- Zn2Be8Se7S3 (P2): r²SCAN+rVV10 K_0 83 GPa
- NiCo3Ge6Te6 (R-3): DFT-r2SCAN K_0 87 GPa
- ScZr2Co3Sb3 (Imm2, No. 44): DFT-r2SCAN K_0 134 GPa
- ScV2N (P4/nmm, No. 129): DFT-r2SCAN K_0 158 GPa
- Li6MgO4 (Fd-3m, No. 227): DFT-r2SCAN K_0 85 GPa
- monoclinic ferric arsenate (P2_1/c, No. 14): DFT-r2SCAN K_0 82 GPa
- Sc2Re3Si (P6_3/mmc, No. 194): DFT-r2SCAN K_0 212 GPa
- SrGa6Al6O19 (P63mc): DFT-r2SCAN K_0 200 GPa
- BaMg3GeN4 (P-1): DFT-r2SCAN K_0 118 GPa
- Na2Si5O11 (Cmc2_1, No. 36): DFT-r2SCAN K_0 51 GPa
- ScWC2 (Pnma, No. 62): DFT-r2SCAN K_0 229 GPa
- YBi2ScO8 (P2/c, No. 13): r²SCAN+rVV10 K_0 115 GPa
- Zr5TiNi6As5P (P2_1/m, No. 11): DFT-r2SCAN K_0 173 GPa
- Ba2CaZrH2O4 (P4/mbm, No. 127): DFT-r2SCAN K_0 93 GPa
- GaReO5 (P212121): DFT-r2SCAN K_0 22 GPa
- MgTi4N5 (I4/m, No. 87): DFT-r2SCAN K_0 272 GPa
- SrLaZnSbO6 (P-1, No. 2): DFT-r2SCAN K_0 148 GPa
- Bi3ScO6 (R-3, No. 148): DFT-r2SCAN K_0 74 GPa
- NaLi6CaCo10Al12 (P4mm, No. 99): DFT-r2SCAN K_0 45 GPa
- Ba4AgGa5Se12 (P-4, No. 81): r²SCAN+rVV10 K_0 40 GPa
- BeAl4As4Te (Imm2, No. 44): DFT-r2SCAN K_0 72 GPa
- TiRuTe (F-43m, No. 216): DFT-r2SCAN K_0 158 GPa
- Mn6Ge (C2/m, No. 12): DFT-r2SCAN K_0 85 GPa
- Li2MgO2 (P4_2/nmc, No. 137): DFT-r2SCAN K_0 94 GPa
- PtAsP (P2_13, No. 198): DFT-r2SCAN K_0 171 GPa
- potassium disilicate (I4/m, No. 87): DFT-r2SCAN K_0 38 GPa
- TaNb3Pt4In3Ga (I222, No. 23): r²SCAN+rVV10 K_0 175 GPa
- Cu2CdHfS4 (I-4): DFT-r2SCAN K_0 74 GPa
- TaMnIr2 (P4/mmm, No. 123): DFT-r2SCAN K_0 201 GPa
- NaCa2Mn2(AsO4)3 (I4_1/acd, No. 142): r²SCAN+U K_0 103 GPa
- BiBO3 (Cc): DFT-r2SCAN K_0 83 GPa
- Mg2Sc2Sn2O9 (P-3c1): DFT-r2SCAN K_0 163 GPa